DFT results

Calculations on AgK2As in Cmcm, no. 63 with hybrid DFT (HSE06) yield a calculated least direct gap of 1.97 eV and a calculated band gap with spin-orbit coupling of 1.80 eV.
Calculations on the (010) face of Pt2CuS4 in P2/m, no. 10 with DFT (r2SCAN) yield a surface energy of 0.81 J/m².
Calculations on the (0001) surface of CoRu7 in P-6m2 with DFT (r2SCAN) (remark: on the CoRu3 side of (0001), next to Co and Ru) yield a barrier to splitting adsorbed N2 in r2SCAN of 1.43 eV, a barrier to splitting gaseous N2 in r2SCAN of 0.71 eV, an energy of N2's fragments side by side in r2SCAN of -0.17 eV and a transition-state energy for splitting N2 in r2SCAN of 0.714 eV.
With r2SCAN+rVV10, we obtain for GaPdCu2 in P4/mmm, no. 123 a shear modulus of 44 GPa and a Young's modulus of 121 GPa.